First-principles data

formula	symmetry	system	method	result
ZrS	P4/nmm	Sc substituting for Zr, 1 in 16	HSE06	substitution energy -0.70 eV
ordered Ge0.25Si0.75	Pm, No. 6	-	HSE06	computed widest gap near the Fermi level 0.800 eV; computed gap between filled and empty levels 0.800 eV
H4I2O2Sr	C2/m, No. 12	neutral H monovacancy (V_H), periodic cell with 27 atoms	N12	net spin moment of the cell 1 μB; largest spin moment on one atom 0.394 μB
K5H4F	Immm	-	PBEsol	volume 21.1 Å³/atom
BaHgNaSb	F-43m, No. 216	neutral Ba monovacancy (V_Ba), periodic cell with 32 atoms	HLE17	computed widest gap near the Fermi level 0.561 eV; computed gap between filled and empty levels 0.000 eV
Ta2AuAl	I4/mmm	(100) surface, 3.9 Å film	vdW-DF3-opt1	computed band gap 0.00 eV
MgTi2Pt2CuZn2	P-4m2	-	r²SCAN+SOC	density of states within about 0.4 eV of the Fermi level 0.503 states/eV per atom
Pd9Ta2Te	P4/mmm, No. 123	Nb replacing Ta (Nb_Ta), substituted fraction x = 1/4	r²SCAN	substitution energy 0.21 eV